CaLaS2 (P4/mmm, tetragonal) by r²SCAN+SOC → average DOS within approximately ±0.2 eV of the Fermi level 0.306 states/eV per atom, mean magnitude of the group velocity on the Fermi surface 7.510 10⁵ m/s
MgCo3Al2 (P4/mmm, tetragonal) by HSE06 → average DOS within approximately ±0.2 eV of the Fermi level 0.221 states/eV per atom
NiZn2Al6 (P-62m, hexagonal), (10-10)-oriented surface, film 6.0 angstroms in thickness by HSE12s → average DOS within approximately ±0.2 eV of the Fermi level 0.291 states/eV per atom
SrRh2Zn2 (I4/mmm, tetragonal), (100)-oriented surface, film 4.3 angstroms in thickness by r²SCAN+D3(BJ)-ATM → average DOS within approximately ±0.2 eV of the Fermi level 0.616 states/eV per atom
Ti4GaAlN2 (P-6m2, hexagonal), (11-20)-oriented surface, film 4.5 angstroms in thickness by PBEsol → average DOS within approximately ±0.2 eV of the Fermi level 0.594 states/eV per atom
MgYPt4Al2, (11-20)-oriented film, slab thickness of about 9 Å, indexed in the ordered cell, Mg atoms nearest the surface replaced with Li by PBEsol → average DOS within approximately ±0.2 eV of the Fermi level 0.457 states/eV per atom
Mn3N (P-6m2, hexagonal), (11-20)-oriented surface, film 7.7 angstroms in thickness by PBEsol (remark: doubtful) → average DOS within approximately ±0.2 eV of the Fermi level 0.827 states/eV per atom, spin polarisation in the vicinity of the Fermi level 8.72 %, largest atomic spin magnetic moment 2.733 Bohr magnetons
WTiSiGe3 (C2), (100) surface, 8.4 Å film by HSE06 → average DOS within approximately ±0.2 eV of the Fermi level 0.352 states/eV per atom
Sc4Zn3Si (R-3m, rhombohedral) by r2SCAN → average DOS within approximately ±0.2 eV of the Fermi level 0.630 states/eV per atom
FePd3 (R-3m, rhombohedral), (11-20)-oriented surface, film 5.4 angstroms in thickness by PBEsol+SOC → average DOS within approximately ±0.2 eV of the Fermi level 1.216 states/eV per atom, largest atomic spin magnetic moment 3.181 Bohr magnetons, highest atom-resolved orbital moment m_L in absolute value 0.070 Bohr magnetons
Y3ScIn4 (P4/mmm, tetragonal) by HSE06 → average DOS within approximately ±0.2 eV of the Fermi level 0.406 states/eV per atom
Pd8InGa2 (Immm), (001) surface, 6.1 Å film by HSEsol → average DOS within approximately ±0.2 eV of the Fermi level 0.294 states/eV per atom
Sc3RuCo2Sn3 (P-62m), (10-10) surface, 12.8 Å film by HSE06 → average DOS within approximately ±0.2 eV of the Fermi level 0.274 states/eV per atom, spin polarisation in the vicinity of the Fermi level 54.41 %, largest atomic spin magnetic moment 1.652 Bohr magnetons
YAgSn (P63mc, hexagonal) by HSE06 → average DOS within approximately ±0.2 eV of the Fermi level 0.111 states/eV per atom
LaYBiTe (R3m, rhombohedral), (11-20)-oriented surface, film 6.7 angstroms in thickness by LDA → average DOS within approximately ±0.2 eV of the Fermi level 0.520 states/eV per atom
AlB2-type BaGa2 (P6/mmm, hexagonal) by r²SCAN+rVV10 → average DOS within approximately ±0.2 eV of the Fermi level 0.567 states/eV per atom, mean magnitude of the group velocity on the Fermi surface 3.329 10⁵ m/s